Ga2AlAsSe3 (space group Cm) by Slack's formula on r²SCAN's elastic constants -> κ_L (Slack, 300 K) 5.8 W/(m K)